First-principles data

1. La2Cu3AuAs4 (space group C222), Pd substituting for Cu (4-fold site), 1 in 9: r²SCAN near-Fermi-level density of states (DOS, window half-width ≈ 0.4 eV) 0.216 states/eV per atom
2. Hf₅ScN₆ (space group C2/m), neutral N vacancy (site 2 of 2), supercell of 36 atoms: GGA-PBEsol near-Fermi-level density of states (DOS, window half-width ≈ 0.4 eV) 0.294 states/eV per atom
3. Fe5PtPdNi3 (space group Amm2), (010) surface, 7.2 Å film: GGA-PBEsol near-Fermi-level density of states (DOS, window half-width ≈ 0.2 eV) 1.024 states/eV per atom, spin polarization P close to the Fermi level -60.61 %, maximum local spin moment 3.043 μ_B
4. RbTl2ClBr2 (space group Cm): HSE theoretical electronic band gap 3.73 eV
5. FeB₄ (space group Pnnm), (001) surface, 4.5 Å thick film: GGA-PBEsol surface formation energy 2.98 J/m^2
6. CrNbN (space group P4/nmm), (110) surface, 4.2 Å thick film: GGA-PBEsol near-Fermi-level density of states (DOS, window half-width ≈ 0.2 eV) 0.671 states/eV per atom
7. Ag₄Sr (space group I4/mmm), neutral Ag vacancy (8-fold site), 25-atom supercell, Ag-rich conditions: r²SCAN formation energy E_f 0.43 eV
8. ordered Cd₀.₆Zn₀.₄Te (space group I-4m2): bond-order (force field) (remark: without LO-TO splitting) highest-frequency Γ mode without LO–TO splitting 235 cm-1
9. Ti₄GeN₃ (space group P6₃/mmc): MACE-MPA-0 (machine-learned potential) ΔHf -1.52 eV per atom
10. SnRh₂ (space group Pnma), (001) surface, 8.0 Å thick film: GGA-PBEsol surface formation energy 1.80 J/m^2
11. CoCrP (space group Pnma), (001) surface, 13.1 Å thick film: TM theoretical electronic band gap 0.00 eV
12. B1 SrS, (001) surface, 14.9 Å thick film: AM05 (remark: doubtful: it includes the strain energy of another functional's geometry) surface formation energy 0.43 J/m^2